a parallel bilayer of CdI2-type PbCl2 in AbC AbC stacking, sites lettered from the bottom, anions in capitals by LDA (remark: not checked against measurements) -> valence band maximum relative to the vacuum above -7.192 eV, conduction band minimum relative to the vacuum above -4.606 eV
bilayer of SnSSe (S-Sn-Se from the bottom) in AbC AcB stacking, stacking notation starts at the bottom, capitals mark anions by optB86b-vdW (remark: not checked against measurements) -> valence band maximum relative to the vacuum above -5.889 eV, conduction band minimum relative to the vacuum above -5.303 eV
bilayer of α-In2Se3-type Ga2Te3 (fourfold side down) in AbBcA BcCaB stacking, stacking notation starts at the bottom, capitals mark anions by r2SCAN+rVV10 (remark: not checked against measurements; rough, as the gap is nearly or fully closed; a layer's own planes slip at some shifts, so it may keep its form only by symmetry) -> valence band maximum relative to the vacuum above (at 0.30 of the way from Γ to M) -5.381 eV, share of the valence band maximum on layer 1 from the bottom 0.00 %, share of the valence band maximum on layer 2 from the bottom 100 %, conduction band minimum relative to the vacuum above (at M) -5.379 eV, share of the conduction band minimum on layer 1 from the bottom 87 %, share of the conduction band minimum on layer 2 from the bottom 13 %
parallel bilayer of GaSe-type GaTe in AbbA BccB stacking, stacking notation starts at the bottom, capitals mark anions by rev-vdW-DF2 (remark: not checked against measurements) -> valence band maximum relative to the vacuum above -5.114 eV, conduction band minimum relative to the vacuum above -4.242 eV
monolayer Ga₂Se₂Te in the α-In₂Se₃ structure with atomic sequence Se–Ga–Se–Ga–Te from bottom to top, relaxed from polar initial positions, fourfold metal on the lower side, sixfold on the upper by r2SCAN (remark: not checked against measurements; another form is lower than the polar one) -> valence band maximum relative to the vacuum above -5.264 eV, conduction band minimum relative to the vacuum above -4.957 eV
parallel bilayer of GaSe-type InTe in AbbA BccB stacking, stacking notation starts at the bottom, capitals mark anions by rev-vdW-DF2 (remark: not checked against measurements) -> valence band maximum relative to the vacuum above -5.265 eV, conduction band minimum relative to the vacuum above -4.360 eV
GaSe/Al₂Se₃ heterobilayer with polar α-In₂Se₃-type Al₂Se₃, (1×1)/(1×1) heterostructure, polar layer lattice-matched by strain and polarized away from the GaSe on its six-coordinate side by rev-vdW-DF2 with spin-orbit coupling (remark: not checked against measurements) -> valence band maximum relative to the vacuum above (at 0.21 of the way from Γ to K) -5.865 eV, share of the valence band maximum on layer 1 from the bottom 11 %, share of the valence band maximum on layer 2 from the bottom 89 %, conduction band minimum relative to the vacuum above (at M) -4.977 eV, share of the conduction band minimum on layer 1 from the bottom 97 %, share of the conduction band minimum on layer 2 from the bottom 3 %
bilayer van der Waals heterostructure of MgCl₂ on GaS with parallel AbbA BcA stacking, stacking sequence read from the bottom up, capital letters denote anions, lattice-matched by strain by rev-vdW-DF2 (remark: not checked against measurements) -> valence band maximum relative to the vacuum above -6.294 eV, conduction band minimum relative to the vacuum above -3.901 eV